TASK gives CaSr2As2 (P-3m1) an effective mass of electrons of 0.44 m0.